Computed values

| crystal | symmetry | functional | computed minimum direct band gap [eV] |
|---|---|---|---|
| SrZn2Ti2O7 | Imm2 | r2SCAN | 3.54 |
| beta-CoO2H | - | r2SCAN+U | 2.83 |
| AgCrZrSe4 | Imma | r2SCAN | 0.58 |
| Na3RhCl6 | P-31c | r2SCAN | 2.25 |